DFT-PBEsol run on MoRh2Co (space group I4/mmm), (100) surface, 5.6 Å film finished: density of states within about 0.2 eV of the Fermi level = 1.688 states/eV per atom, spin polarisation near the Fermi level = -21.58 %, largest spin moment on one atom = 1.504 μB
DFT-PBEsol run on CaPd2Zn2 (space group I4/mmm), (100) surface, 4.1 Å film finished: density of states within about 0.2 eV of the Fermi level = 0.392 states/eV per atom
DFT-HSE06 run on CoPd2 (space group I4/mmm), (001) slab, 22.2 Å thick finished: density of states within about 0.2 eV of the Fermi level = 0.285 states/eV per atom, spin polarisation near the Fermi level = -22.14 %, largest spin moment on one atom = 2.460 μB
DFT-r2SCAN run on As2Cu2LaSr (space group P-3m1), (11-20) slab, 6.2 Å thick finished: density of states within about 0.2 eV of the Fermi level = 0.445 states/eV per atom
DFT-HSE06 run on LaPSc (space group I4/mmm), (100) slab, 8.3 Å thick finished: density of states within about 0.2 eV of the Fermi level = 0.824 states/eV per atom
DFT-r2SCAN run on HfSi2TaW2 (space group Fmm2), (110) slab, 4.4 Å thick finished: density of states within about 0.2 eV of the Fermi level = 0.660 states/eV per atom
DFT-PBEsol run on Co3Fe (space group R-3m), (11-20) slab, 4.9 Å thick finished: density of states within about 0.2 eV of the Fermi level = 1.196 states/eV per atom, spin polarisation near the Fermi level = -70.39 %, largest spin moment on one atom = 2.949 μB
r2SCAN-L run on Mo6Ta2W (space group C2/m) finished: density of states within about 0.2 eV of the Fermi level = 0.498 states/eV per atom
SOGGA run on CaGe2Rh2 (space group P4/nmm), (100) slab, 6.3 Å thick finished: density of states within about 0.2 eV of the Fermi level = 0.540 states/eV per atom
DFT-HSE06 run on PdNiAuIn2 (space group P3m1), (11-20) surface, 8.7 Å film (remark: doubtful) finished: density of states within about 0.2 eV of the Fermi level = 0.377 states/eV per atom
DFT-r2SCAN run on ScAuSi (space group P-6m2), (11-20) surface, 4.2 Å film finished: density of states within about 0.2 eV of the Fermi level = 0.731 states/eV per atom
HSE03 run on IrTi3 (space group Immm), (010) slab, 4.4 Å thick finished: density of states within about 0.2 eV of the Fermi level = 1.434 states/eV per atom
vdW-DF2 run on NbNiP2 (space group P63/mmc), (10-10) slab, 11.6 Å thick finished: density of states within about 0.2 eV of the Fermi level = 0.549 states/eV per atom
DFT-PBEsol run on AuBi2Pt (space group R-3m) finished: density of states within about 0.2 eV of the Fermi level = 0.441 states/eV per atom, mean Fermi velocity = 9.267 10⁵ m/s
HISS run on Ag4Ca5Pd (space group P4/mmm), (101) slab, 14.1 Å thick finished: density of states within about 0.2 eV of the Fermi level = 0.437 states/eV per atom
DFT-r2SCAN run on HfNbPdTi (space group P4mm) finished: density of states within about 0.2 eV of the Fermi level = 0.845 states/eV per atom, mean Fermi velocity = 3.996 10⁵ m/s
MGGAC run on Heusler AlNi2Ta, (110) slab, 10.5 Å thick finished: density of states within about 0.2 eV of the Fermi level = 0.581 states/eV per atom
DFT-PBEsol run on Pd6YZn5, film with its surfaces parallel to the (010) planes, film thickness ca. 12 Å, Miller indices {110} in the underlying tetragonal lattice, Pt substitution at the outermost Pd positions finished: density of states within about 0.2 eV of the Fermi level = 0.405 states/eV per atom
HSE12s+SOC run on InTeS (space group Cmcm), (001) surface, 14.2 Å film finished: density of states within about 0.2 eV of the Fermi level = 0.266 states/eV per atom
TM run on InS4Se4Ta4 (space group F-43m), (001) slab, 15.6 Å thick finished: density of states within about 0.2 eV of the Fermi level = 0.376 states/eV per atom
DFT-HSE06 run on HfNb2Si2Zr (space group I4mm), (100) slab, 3.8 Å thick finished: density of states within about 0.2 eV of the Fermi level = 1.051 states/eV per atom
DFT-PBEsol run on TiAuAl, (11-20) film, about 9 Å thick, with Ga for the outermost Al finished: density of states within about 0.2 eV of the Fermi level = 0.970 states/eV per atom
HSE12 run on AlMo3V3 (space group P-1), (010) slab, 11.3 Å thick finished: density of states within about 0.2 eV of the Fermi level = 0.449 states/eV per atom
DFT-PBEsol run on BaGaIn2 (space group Amm2), (010) slab, 7.6 Å thick finished: density of states within about 0.2 eV of the Fermi level = 0.627 states/eV per atom